Simulation summary

- MnFe<sub>2</sub>CoNi (P4mm): r2SCAN N(E) within ~0.2 eV of E<sub>F</sub> 0.833 states/eV per atom, spin polarisation in the vicinity of the Fermi level -32.71 %, max. atomic spin moment m<sub>s</sub> 2.860 μ_B
- SrB2O4 (Cccm), on the lattice of CaB2O4: SCAN m<sub>h</sub>* (harmonic average over directions) 1.374 m_e, 50th-percentile optical transition energy 14.82 eV